Simulation summary

- HfO₂/SiO₂ on strained Si₀.₇₅Ge₀.₂₅(001) lattice-matched in plane to Si, O atom (bonded to 3 Hf at 1.97 to 2.27 Å; 3.6 Å into the amorphous HfO2 from the SiO2/HfO2 interface nearest the channel's lower face) in a stack: r2SCAN ΔSCF on HSE06 geometries (remark: atoms' shifts narrowly missed their lab check; one small model of the interface; the alloy is an ordered stand-in; a final state kept from drawing electrons into an empty level; includes this model's interface dipole) O 1s core-level shift relative to the mean binding energy inside the amorphous SiO₂ on the channel's top face -1.37 eV
- elementary step *SiH₂Cl₂ → *SiH₂Cl + *Cl on Si-terminated C54-TiSi₂(111) in the presence of 3.7 preadsorbed N(CH₃)₂ per nm², 1.36 nm² cell: optB88-vdW//rev-vdW-DF2 (remark: the same calculation in rev-vdW-DF2 missed its lab check on clean surfaces' barriers; the layer rearranges into a higher form than its reference, and a lower one may exist) Ea of the reverse step, with the products adsorbed apart as the reference 1.15 eV, ETS relative to the gas-phase reactant 0.58 eV
- amorphous In-Ga-Zn-O (In:Ga:Zn = 1:3:6), O atom (bonded to 4 Zn at 1.91 to 2.09 Å), defect-free, quenched sample 4: DFT (r2SCAN) (remark: such values missed their lab check; a learned potential made the glass) ¹⁷O C_Q 0.99 MHz, η (EFG) 0.15
- the gas-phase dissociative ionization e⁻ + MeOCH2CH2OMe → CH3OCH2CH2⁺ (rearranged) + OCH3 + 2 e⁻, parent molecule: 1,2-dimethoxyethane: CCSD(T)//ωB97X-D3(BJ) Eth (thermochemical, 0 K) 9.59 eV
- H₂ adsorbed on NiAl(110) exposing both Al and Ni atoms: detailed balance with unit sticking on optB88-vdW//rev-vdW-DF2 (remark: the same calculation in rev-vdW-DF2 missed its lab check on binding energies) base-10 logarithm of the desorption rate constant in s⁻¹ at 200 °C 11.6, base-10 logarithm of the desorption rate constant in s⁻¹ at 300 °C 11.6, base-10 logarithm of the desorption rate constant in s⁻¹ at 400 °C 11.5
- O interstitial located at the Sigma 5 (210)[001] symmetric tilt boundary in L12-ordered Al₃Sc, one solute atom per 1.12 nm²: DFT (r2SCAN) (remark: not checked against measurements) segregation energy at the most stable site, relative to an interstitial site in bulk Al₃Sc (negative = favourable) -0.72 eV
- amorphous In-Ga-Zn oxide (In:Ga:Zn = 4:2:3), In atom (with a share of the trapped electrons; neighbours O at 2.09, 2.21, 2.23, 2.35 and 2.44 Å; nearest metal In at 2.84 Å; 2.16 Å from the defect) at an O vacancy (charge 0; the missing O was bonded to 2 In and 2 Zn; nearest metals In at 1.7 Å, In at 2.2 Å, Zn at 2.2 Å, Zn at 2.6 Å and In at 3.4 Å): HSE06 ΔSCF on r2SCAN geometries (remark: not checked against measurements; a learned potential made the glass) In 3d chemical shift in binding energy, referenced to the average of all In sites in the defect-free film -0.22 eV
- rock-salt zirconium nitride, F on the N site: RPBE (remark: not checked against measurements) relaxation volume 5.0 Å3, biaxial strain coefficient of the formation energy, (001) plane, tensile strain positive -117 meV/%, slope of defect formation energy vs. axial tensile strain, uniaxial stress in the [100] direction -48 meV/%
- the second intermediate in the aqueous cleavage of the Si-O bond of Si(OH)3-OPO(OH)2 (a cluster model of phosphosilicate glass) by acid hydrolysis with H3O⁺, 3 further explicit waters, etchant at 1 mol/L, associative path; at this point: adduct: ωB97M-V/SMD//B3LYP-D4 Wiberg bond index of the Si–O bond to the leaving group 0.47, central Si atomic charge (IAO) 1.89 e, IAO charge on the leaving O -0.98 e
- O interstitial in amorphous In-Ga-Zn-O (In:Ga:Zn = 1:3:2), at a site where it rests at charge 0 as a peroxide ion, with O bonded to Ga at 1.96 Å, Zn at 2.13 Å, and O bonded to Ga at 1.94 Å, Ga at 2.19 Å, Fermi level at the conduction band minimum, against ½O2: DD-PBE0 (remark: a learned potential made the glass; not checked against measurements, and a related check on crystals missed; one site in one model) energy of formation for charge state 0 0.59 eV, energy of formation for charge state -2 -2.48 eV
- substrate-free HfO₂ film 7 cation layers thick, cut parallel to the (110) plane of the monoclinic P21/c crystal, bare: HSE06 on r2SCAN+rVV10 geometries (remark: this method missed its lab check; the k-mesh can miss a band edge) E_vac − E_VBM(bulk) on the side with the higher vacuum level 6.93 eV, ionisation energy I from bulk Ev at the face with lower E_vac 6.88 eV
- wurtzite GaN, (0001) film at 0% biaxial strain, uniform polarization reversal through the layered hexagonal structure: DFT-PBEsol (remark: not checked against measurements) ΔEsw (switching barrier) 559.0 meV per formula unit
- InGaZnO₄ (IGZO) (P2/m, monoclinic), Os on the Ga site, with its cations ordered, in its lowest form at each charge: hybrid DFT (HSE06) (remark: the supercell may bias an open shell's anisotropy; not checked against measurements) thermodynamic transition level ε(+3/+2) relative to the valence band maximum at a hydrostatic volumetric strain of -1.5% 0.974 eV, thermodynamic transition level ε(+3/+2) relative to the valence band maximum at a hydrostatic volumetric strain of +1.5% 1.157 eV, defect level E(+3/+2) − Ev, (001) biaxial strain of -2% 1.089 eV, defect level E(+3/+2) − Ev, (001) biaxial strain of +2% 1.065 eV, Fermi level above EV at which the stable charge state changes between +3 and +2, at -1% strain under uniaxial stress along [100] 1.046 eV, Fermi level above EV at which the stable charge state changes between +3 and +2, at +1% strain under uniaxial stress along [100] 1.083 eV
- Si₀.₅Ge₀.₅(100)-(2×1):Cl (one Cl per dimer atom), etch step Cl2(g) → Cl (on the site's neighbour Ge and the site's own Ge) + Cl (on the site's own Ge), with the surface's Ge-Ge parted (the first reaction of Cl2 near the Ge-Si back bond of (*Ge)(*Si)GeCl2; once the site has reacted with 1 Cl2), at a site with one Ge that starts bonded to Cl at 2.18, Cl at 2.27, Si at 2.44 and Ge at 2.52 Å, 1.22 nm² cell: rev-vdW-DF2//r2SCAN+rVV10 (remark: not checked against measurements; includes the strain of a crowded layer; one random arrangement of the alloy) energy of adsorption before reaction (negative = favourable) -0.22 eV, product energy minus the sum of the isolated reactant energies -1.69 eV
- gas-phase ion-pair dissociation e⁻ + B₂Cl₄ → BCl₂BCl⁺ + Cl⁻ + e⁻, parent molecule: diboron tetrachloride: r2SCAN-D4//ωB97X-D3(BJ) (remark: not checked against measurements) Eth (thermochemical, 0 K) 8.75 eV
- a 6-atom Ta cluster on bare Si(100), with buckled dimers (p(2×2)), unreacted with the surface: rev-vdW-DF2 (remark: the same calculation in r2SCAN+rVV10 missed its lab check; an atom lies within the surface; a larger cell may hold a lower, longer shape; rests on an intact structure that is metastable against reacting with the surface; the flat form isn't level) energy of the heaped or upright form less the flat-lying form 0.39 eV